Calculated properties

Task: estimate the DFT-LDA result for a two-dimensional crystal of Ga4TeSeS2 (remark: doubtful: it includes the strain energy of another functional's geometry).
Answer: energy of mixing from Ga2SeS and Ga2TeS as such sheets 2.546 meV/atom